cobalt disilicide (No. 225), fluorite-type structure, in uniaxial strain normal to (111), lateral lattice held | r2SCAN | E_strain at tensile strain ε = 12%: 130.2 meV per atom | E_strain at tensile strain ε = 15%: 183.3 meV per atom | E_strain at tensile strain ε = 18%: 246.3 meV per atom | E_strain at tensile strain ε = 21%: 318.2 meV per atom | E_strain at tensile strain ε = 24%: 397.2 meV per atom
indium phosphide (No. 216), in tension along [211], other stresses relaxed | r2SCAN | E_strain at tensile strain ε = 15%: 147.4 meV per atom | E_strain at tensile strain ε = 17.5%: 192.7 meV per atom | E_strain at tensile strain ε = 20%: 239.8 meV per atom | E_strain at tensile strain ε = 21.2%: 263.3 meV per atom | E_strain at tensile strain ε = 22.5%: 285.9 meV per atom
Cu (Fm-3m), in uniaxial strain normal to (100), lateral lattice held | r2SCAN (remark: past the first instability in r2SCAN) | E_strain at tensile strain ε = 30%: 384.0 meV per atom | E_strain at tensile strain ε = 33%: 441.2 meV per atom | E_strain at tensile strain ε = 36%: 498.3 meV per atom | E_strain at tensile strain ε = 39%: 555.0 meV per atom | E_strain at tensile strain ε = 42%: 610.9 meV per atom
silicon (No. 227), in biaxial tension in (100), equal strains in the plane, free along its normal | r2SCAN | energy relative to the unstrained crystal at 19.5% in-plane biaxial strain: 559.5 meV per atom | energy relative to the unstrained crystal at 20% in-plane biaxial strain: 577.2 meV per atom
titanium nitride (No. 225), in biaxial tension in (111), equal strains in the plane, free along its normal | r2SCAN (remark: past the first instability in r2SCAN) | energy relative to the unstrained crystal at 20% in-plane biaxial strain: 942.7 meV per atom
lithium niobate (No. 161), LiNbO3-type structure, in uniaxial strain normal to (10-10), lateral lattice held | r2SCAN | E_strain at tensile strain ε = 1.2%: 0.8 meV per atom | E_strain at tensile strain ε = 3%: 5.1 meV per atom | E_strain at tensile strain ε = 6%: 19.2 meV per atom | E_strain at tensile strain ε = 7.5%: 28.6 meV per atom | E_strain at tensile strain ε = 8.2%: 33.2 meV per atom
aluminum nitride (No. 186), ordered alloy with Be substituting for 1 of 8 Al atoms, wurtzite structure, neutral Al7BeN8 cell of symmetry P3m1, in shear on (10-10) along [-12-10], other stresses relaxed | r2SCAN | strain energy at 1.4% shear strain: 0.6 meV per atom | strain energy at 3.5% shear strain: 3.7 meV per atom | strain energy at 7% shear strain: 15.2 meV per atom | strain energy at 10.5% shear strain: 34.4 meV per atom | strain energy at 14% shear strain: 60.7 meV per atom | strain energy at 17.5% shear strain: 93.1 meV per atom
silica (No. 152), α-quartz structure, in tension along [10-1-1], other stresses relaxed | r2SCAN (remark: the indices depend on the axes' setting, which may be turned 180° about c from the usual one) | E_strain at tensile strain ε = 1%: 0.5 meV per atom | E_strain at tensile strain ε = 2.5%: 3.1 meV per atom | E_strain at tensile strain ε = 3.8%: 6.9 meV per atom | E_strain at tensile strain ε = 4.4%: 9.3 meV per atom | E_strain at tensile strain ε = 4.7%: 10.5 meV per atom
TaN (Fm-3m), in tension along [100], other stresses relaxed | r2SCAN (remark: in r2SCAN the structure is unstable, or nearly so, even before it's strained) | E_strain at tensile strain ε = 12.5%: 173.0 meV per atom | E_strain at tensile strain ε = 13.8%: 194.9 meV per atom | E_strain at tensile strain ε = 15%: 216.0 meV per atom
iridium (No. 225), in compression along [111], other stresses relaxed | r2SCAN (remark: past the first instability in r2SCAN) | strain energy at 10% compressive strain: 366.2 meV per atom | strain energy at 12% compressive strain: 538.2 meV per atom | strain energy at 14% compressive strain: 737.6 meV per atom | strain energy at 14.5% compressive strain: 792.5 meV per atom | strain energy at 16% compressive strain: 951.4 meV per atom | strain energy at 18% compressive strain: 1130.5 meV per atom
NiAl (Pm-3m), in tension along [211], other stresses relaxed | r2SCAN | E_strain at tensile strain ε = 15%: 102.9 meV per atom | E_strain at tensile strain ε = 17.5%: 129.2 meV per atom | E_strain at tensile strain ε = 18.1%: 136.0 meV per atom | E_strain at tensile strain ε = 18.8%: 142.8 meV per atom | E_strain at tensile strain ε = 20%: 156.4 meV per atom | E_strain at tensile strain ε = 21.3%: 170.0 meV per atom
tantalum (No. 229), in hydrostatic tension | r2SCAN (remark: past the first instability in r2SCAN) | stored elastic energy at 20% mean normal strain: 2467.2 meV per atom | stored elastic energy at 22% mean normal strain: 2839.0 meV per atom
nickel monosilicide (No. 62), MnP-type structure, axes b < a < c, in compression along [001], other stresses relaxed | r2SCAN | strain energy at 0.8% compressive strain: 0.4 meV per atom | strain energy at 2% compressive strain: 2.5 meV per atom | strain energy at 4% compressive strain: 9.4 meV per atom | strain energy at 6% compressive strain: 20.7 meV per atom | strain energy at 8% compressive strain: 35.4 meV per atom | strain energy at 9% compressive strain: 43.2 meV per atom
Rh (Fm-3m), in tension along [100], other stresses relaxed | r2SCAN (remark: run without spin, though a magnetic state lies lower at the highest stress; past the first instability in r2SCAN) | E_strain at tensile strain ε = 27.5%: 579.3 meV per atom | E_strain at tensile strain ε = 30%: 648.3 meV per atom | E_strain at tensile strain ε = 32.5%: 716.8 meV per atom | E_strain at tensile strain ε = 35%: 784.4 meV per atom | E_strain at tensile strain ε = 37.5%: 850.5 meV per atom
silicon nitride (No. 176), β-Si3N4-type structure, in compression along [2-1-10], other stresses relaxed | r2SCAN (remark: the structure may change to another form before the highest stress) | strain energy at 18.5% compressive strain: 333.9 meV per atom | strain energy at 19% compressive strain: 350.5 meV per atom | strain energy at 20% compressive strain: 384.2 meV per atom | strain energy at 22% compressive strain: 455.4 meV per atom | strain energy at 24% compressive strain: 531.3 meV per atom | strain energy at 25% compressive strain: 571.0 meV per atom
aluminum (No. 225), in shear on (111) along [-1-12], other stresses relaxed | r2SCAN (remark: past the first instability in r2SCAN) | strain energy at 17.5% shear strain: 62.4 meV per atom | strain energy at 21% shear strain: 86.1 meV per atom | strain energy at 22.6% shear strain: 97.3 meV per atom | strain energy at 24.5% shear strain: 110.4 meV per atom | strain energy at 28% shear strain: 134.3 meV per atom
molybdenum (No. 229), in shear on (110) along [1-10], other stresses relaxed | r2SCAN | strain energy at 1.4% shear strain: 1.5 meV per atom | strain energy at 3.5% shear strain: 9.7 meV per atom | strain energy at 7% shear strain: 38.9 meV per atom | strain energy at 10.5% shear strain: 85.7 meV per atom | strain energy at 14% shear strain: 146.3 meV per atom | strain energy at 15.8% shear strain: 179.9 meV per atom
gallium oxide (No. 12), β-gallia-type structure, axes b < c < a, β = 104°, in tension along [001], other stresses relaxed | r2SCAN | E_strain at tensile strain ε = 8.1%: 44.6 meV per atom | E_strain at tensile strain ε = 8.4%: 47.3 meV per atom | E_strain at tensile strain ε = 8.8%: 49.9 meV per atom | E_strain at tensile strain ε = 10%: 57.4 meV per atom
titanium (No. 194), in shear on (0001) along [1-100], other stresses relaxed | r2SCAN (remark: in r2SCAN the structure is unstable, or nearly so, even before it's strained) | strain energy at 1.4% shear strain: 0.6 meV per atom | strain energy at 3.5% shear strain: 3.5 meV per atom | strain energy at 7% shear strain: 13.6 meV per atom | strain energy at 10.5% shear strain: 29.3 meV per atom | strain energy at 14% shear strain: 49.4 meV per atom | strain energy at 17.5% shear strain: 72.5 meV per atom
titanium disilicide (No. 70), C54 structure, axes b < a < c, in compression along [001], other stresses relaxed | r2SCAN (remark: past the first instability in r2SCAN) | strain energy at 16% compressive strain: 625.6 meV per atom | strain energy at 16.6% compressive strain: 676.2 meV per atom | strain energy at 18% compressive strain: 796.8 meV per atom
molybdenum phosphide (No. 187), WC-type structure, in tension along [2-1-10], other stresses relaxed | r2SCAN | E_strain at tensile strain ε = 15%: 206.6 meV per atom | E_strain at tensile strain ε = 17.5%: 258.0 meV per atom | E_strain at tensile strain ε = 20%: 307.8 meV per atom | E_strain at tensile strain ε = 22.5%: 356.4 meV per atom | E_strain at tensile strain ε = 25%: 401.8 meV per atom
gallium arsenide (No. 216), in shear on (111) along [11-2], other stresses relaxed | r2SCAN | strain energy at 1.4% shear strain: 0.5 meV per atom | strain energy at 3.5% shear strain: 3.4 meV per atom | strain energy at 7% shear strain: 12.9 meV per atom | strain energy at 10.5% shear strain: 27.8 meV per atom | strain energy at 14% shear strain: 47.4 meV per atom | strain energy at 17.5% shear strain: 70.9 meV per atom
GaP (F-43m), in tension along [110], other stresses relaxed | r2SCAN | E_strain at tensile strain ε = 30%: 439.7 meV per atom | E_strain at tensile strain ε = 32.5%: 484.6 meV per atom
Pt (Fm-3m), in shear on (110) along [001], other stresses relaxed | r2SCAN (remark: a lower, probably false magnetic state was set aside; past the first instability in r2SCAN) | strain energy at 7% shear strain: 11.6 meV per atom | strain energy at 10.5% shear strain: 24.5 meV per atom | strain energy at 12.2% shear strain: 32.1 meV per atom | strain energy at 13.1% shear strain: 36.1 meV per atom | strain energy at 14% shear strain: 40.1 meV per atom | strain energy at 15.8% shear strain: 48.0 meV per atom
germanium (No. 227), ordered alloy with Ti substituting for 1 of 16 Ge atoms, neutral Ge15Ti cell of symmetry F-43m, in tension along [111], other stresses relaxed | r2SCAN | E_strain at tensile strain ε = 1%: 0.9 meV per atom | E_strain at tensile strain ε = 2.5%: 5.2 meV per atom | E_strain at tensile strain ε = 5%: 20.3 meV per atom | E_strain at tensile strain ε = 7.5%: 44.2 meV per atom | E_strain at tensile strain ε = 10%: 75.5 meV per atom | E_strain at tensile strain ε = 12.5%: 112.7 meV per atom
zirconium diboride (No. 191), AlB2-type structure, in shear on (0001) along [2-1-10], other stresses relaxed | r2SCAN | strain energy at 21% shear strain: 313.3 meV per atom
HfO2 (P21/c), baddeleyite structure, axes a < b < c, β = 100°, in hydrostatic tension | r2SCAN (remark: past the peak, where the crystal may have given way) | stored elastic energy at 3.2% mean normal strain: 64.2 meV per atom
Ni (Fm-3m), in tension along [110], other stresses relaxed | PBEsol | E_strain at tensile strain ε = 10%: 52.8 meV per atom | E_strain at tensile strain ε = 12.5%: 68.4 meV per atom
niobium (No. 229), in shear on (110) along [1-11], other stresses relaxed | r2SCAN (remark: the structure may change to another form before the highest stress) | strain energy at 17.5% shear strain: 55.0 meV per atom | strain energy at 21% shear strain: 82.0 meV per atom | strain energy at 22.8% shear strain: 96.2 meV per atom | strain energy at 24.5% shear strain: 110.0 meV per atom
tungsten disilicide (No. 139), C11b structure, in shear on (001) along [100], other stresses relaxed | r2SCAN (remark: past the first instability in r2SCAN) | strain energy at 24.5% shear strain: 493.7 meV per atom | strain energy at 26.2% shear strain: 554.4 meV per atom | strain energy at 28% shear strain: 611.4 meV per atom
silicon carbide (No. 186), 4H polytype, in shear on (10-10) along [0001], other stresses relaxed | r2SCAN | strain energy at 1.4% shear strain: 1.1 meV per atom | strain energy at 3.5% shear strain: 6.8 meV per atom | strain energy at 7% shear strain: 27.2 meV per atom | strain energy at 10.5% shear strain: 60.8 meV per atom | strain energy at 14% shear strain: 107.1 meV per atom | strain energy at 17.5% shear strain: 165.2 meV per atom
gallium nitride (No. 186), ordered alloy with Sc substituting for 1 of 4 Ga atoms, wurtzite structure, neutral Ga3ScN4 cell of symmetry P3m1, Sc fills whole (0001) planes, in tension along [0001], other stresses relaxed | r2SCAN | E_strain at tensile strain ε = 1%: 1.0 meV per atom | E_strain at tensile strain ε = 2.5%: 6.4 meV per atom | E_strain at tensile strain ε = 5%: 25.6 meV per atom | E_strain at tensile strain ε = 7.5%: 57.1 meV per atom | E_strain at tensile strain ε = 10%: 99.4 meV per atom | E_strain at tensile strain ε = 12.5%: 149.6 meV per atom